- Fe5Sn [#164], (10-10)-oriented surface, 7.1 Å thick film: HISS calculated band gap E_g 0.00 eV
- VPt14Ni [#123]: r2SCAN spin polarisation in the vicinity of the Fermi level -0.98 %, largest local spin magnetic moment μ_spin 1.126 μB
- B2 TiRu: r2SCAN electronic DOS in a window of about ±0.4 eV centered on the Fermi energy 0.248 states/eV per atom
- In7GaP7Sb [Cm], neutral In interstitial, 32-atom cell, from the pure elements: r2SCAN+D4 (remark: doubtful: it includes the strain energy of another functional's geometry) E_f 3.20 eV